Computed values

tetragonal Ir4Ru5 [I4/mmm]; vdW-DF2 (remark: doubtful: it includes the strain energy of another functional's geometry); formation energy per atom 0.16 eV atom⁻¹
In3TeSeS2 [P-1]; mBEEF (remark: doubtful: it includes the strain energy of another functional's geometry); formation energy per atom -0.44 eV atom⁻¹